First-principles data

Compound & Symmetry & System & Theory & Migration barrier for Cu by vacancies along the easiest path, by a learned potential [eV] \\
\hline
SrLaCu$_4$ & No. 47 & ion: Cu, by: vacancy, directions: 1 & a learned potential (on structures that it relaxed and DFT didn't) & 0.38 \\